monoclinic As8Fe2MnPd [P2/m] was studied in DFT (PBE), where its cell length a equals 5.356 Å, its cell parameter along the b axis equals 2.995 Å, its c equals 12.20 Å and its ∠(a, c) of the conventional cell equals 90.20 degrees.

cubic IrMo3 [Pm-3n] was studied in r2SCAN meta-GGA, where its cell volume per atom equals 15 Å3/atom.